DFT results

LAK on r2SCAN geometries run on InGaZnO4 (amorphous, quench rate = 270 K/ps), O atom (bonded to 1 In and 3 Zn; 2.67 Å from the defect) at an O vacancy holding two H (charge 0; as two H on metals; the missing O was bonded to 1 In, 1 Ga and 2 Zn; nearest metals Ga at 1.8 Å, Zn at 2.0 Å, In at 2.2 Å, Zn at 2.3 Å and In at 3.6 Å) (remark: such values missed their lab check; a learned potential made the glass) finished: oxygen-17 quadrupolar coupling C_Q = 1.32 MHz